Computed values

Crystal  Symmetry  System  Theory  Result
SrThBr6  R-3  -1% (0001) biaxial strain  DFT-r2SCAN  frequency of the lowest Γ-point optical mode (negative values denote imaginary frequencies) 36.25 cm^-1; direction-averaged optical dielectric constant 3.182; orientationally averaged refractive index in the long-wavelength limit 1.784; optical anisotropy Δn (n_e − n_o) 0.006
CaGa2O4  P21  -  r²SCAN+D4  calculated minimum direct band gap 3.692 eV
NbHfC  P3m1  -  DFT (LDA)  DOS within ~0.2 eV of E_F 0.921 states/eV per atom; mean carrier speed at the Fermi energy 2.974 10⁵ m/s
ordered Mg0.5Zn0.25Cd0.25Se  I-4  -  DFT-r2SCAN  ρ_calc 4.336 g/cm³; mean nearest-neighbour (NN) spacing 2.518 Å; a-axis lattice constant 5.919 Å; cell length c 11.86 Å; Se-site bond length averaged over the 4 nearest neighbours 2.566 Å
Zr3Ti3Al2Si  P-62m  -  r²SCAN+SOC  DOS within ~0.2 eV of E_F 1.027 states/eV per atom
Pt3Cu2  R-3m  -  AM05  V/N 13.6 A^3/atom
AgCu2Pt  I-4m2  -  r²SCAN+SOC  DOS within ~0.2 eV of E_F 0.342 states/eV per atom
ordered In0.4Ga0.2Al0.4N  I-4m2  -  DFT-PBEsol  single-crystal elastic constant C13 139.9 GPa; single-crystal elastic constant C33 224.1 GPa; single-crystal elastic constant C44 113.8 GPa; Poisson's ratio (Voigt–Reuss–Hill average) 0.293; theoretical Vickers hardness (H_v, empirical model) 12.29 GPa; speed of sound (longitudinal, polycrystalline) 7.029 km s⁻¹
PbSi7  Cmm2  -  GFN1-xTB (tight binding)  DOS within ~0.2 eV of E_F 0.241 states/eV per atom
Nb3WO8  Pm-3m  +2.4% uniaxial strain along [111], other dimensions held  DFT-r2SCAN  DOS within ~0.4 eV of E_F 1.117 states/eV per atom; strain energy E_s 6.232 meV per atom; applied uniaxial stress (σ > 0 for tension) 8.290 GPa
In3PSb2  P3m1  -  rev-vdW-DF2  E_form -0.06 eV per atom
Li4SrP2  R-3m  -  DFT-r2SCAN  V/N 17.7 A^3/atom
Ti2CuGe  P4/mmm  in the Ti2CuSn lattice  DFT-r2SCAN  DOS within ~0.2 eV of E_F 0.948 states/eV per atom; mean carrier speed at the Fermi energy 2.980 10⁵ m/s
Sc2RhPd  Fm-3m  -  DFT-HSE06  V/N 17.2 A^3/atom
RbCd4P2As  R-3m  +1.5% (0001) biaxial strain  DFT-r2SCAN  strain energy E_s 3.855 meV per atom; mean in-plane normal stress in the tension-positive convention 1.538 GPa
SrRhGe3  I4mm  at 10 GPa  DFT-HSE06  DOS within ~0.2 eV of E_F 0.261 states/eV per atom